{"formula": "hexagonal gallium(II) telluride", "sg": "P63/mmc", "xc": "HSE06 with spin–orbit coupling", "Seebeck coefficient along c at zero doping and T = 900 K [uV/K]": 194}
{"formula": "ZrP2S6", "sg": "P42/m", "xc": "r2SCAN with spin–orbit coupling", "S (undoped, 900 K) [uV/K]": 55}
{"formula": "perovskite CaZrS3", "sg": "Pnma", "xc": "r2SCAN with spin–orbit coupling", "b-axis Seebeck coefficient α_b (undoped, T = 900 K) [uV/K]": 98}
{"formula": "zirconium diselenide", "sg": "P63mc", "xc": "r2SCAN with spin–orbit coupling", "remark": "The undoped crystal's own electrons and holes change the coefficient by 10 μV/K or more up to 10¹⁸ per cm³ at 600 K and up to 10¹⁹ at 900 K, and the second set's often at heavier doping and lower temperature too. Those values hang on the gap, and on giving electrons and holes the same relaxation time. r2SCAN usually makes a gap too narrow. HSE06 gives these bands a gap of 0.92 eV", "S (undoped, 300 K) [uV/K]": 116, "S (undoped, 600 K) [uV/K]": 11, "S (undoped, 900 K) [uV/K]": -14}
{"formula": "GeSeSn4Te4", "sg": "R3m", "xc": "r2SCAN with spin–orbit coupling", "remark": "The undoped crystal's own electrons and holes change the coefficient by 10 μV/K or more up to 10¹⁸ per cm³ at 300 K, up to 10¹⁹ at 600 K and up to 10²⁰ at 900 K, and the second set's often at heavier doping and lower temperature too. Those values, of which some even have their sign reversed, hang on the gap, and on giving electrons and holes the same relaxation time. r2SCAN usually makes a gap too narrow. HSE06 gives these bands a gap of 0.17 eV", "S_a (undoped, 600 K) [uV/K]": 3, "S_a (undoped, 900 K) [uV/K]": 10, "Seebeck coefficient along c at zero doping and T = 300 K [uV/K]": -282, "Seebeck coefficient along c at zero doping and T = 600 K [uV/K]": -210, "Seebeck coefficient along c at zero doping and T = 900 K [uV/K]": -110}
{"formula": "Br6Pb2Pd", "sg": "P21/c", "xc": "r2SCAN with spin–orbit coupling", "remark": "The undoped crystal's own electrons and holes change the coefficient by 10 μV/K or more up to 10¹⁸ per cm³ at 900 K, and the second set's often at heavier doping and lower temperature too. Those values hang on the gap, and on giving electrons and holes the same relaxation time. r2SCAN usually makes a gap too narrow. HSE06 gives these bands a gap of 2.34 eV", "thermopower S (undoped, best-conducting direction, 600 K) [uV/K]": 81}
{"formula": "K4P2PdS8", "sg": "P-1", "xc": "r2SCAN with spin–orbit coupling", "intrinsic Seebeck coefficient along the second most conductive axis at 900 K [uV/K]": -117}
{"formula": "Rb2LiAlBi2", "sg": "Ibam", "xc": "r2SCAN with spin–orbit coupling", "remark": "The undoped crystal's own electrons and holes change the coefficient by 10 μV/K or more up to 10¹⁸ per cm³ at 600 K and up to 10¹⁹ at 900 K, and the second set's often at heavier doping and lower temperature too. Those values hang on the gap, and on giving electrons and holes the same relaxation time. r2SCAN usually makes a gap too narrow. HSE06 gives these bands a gap of 0.55 eV", "S_a (undoped, 600 K) [uV/K]": 55, "S_a (undoped, 900 K) [uV/K]": 77, "Seebeck coefficient along c at zero doping and T = 600 K [uV/K]": -38}